Computed values

According to r2SCAN+rVV10, P1 Se3 Te1 (R3m) has a density ρ of 5.64 g cm⁻³, an E_hull (compound itself excluded from the hull) of 251 meV/atom, a cohesive energy of 2.65 eV atom⁻¹ and a total DOS at the Fermi energy of 0.56 per eV per atom.
According to r2SCAN, a (114)-oriented surface of thallium chloride (TlCl2) (I41/a) has a surface energy of 0.1 J/m².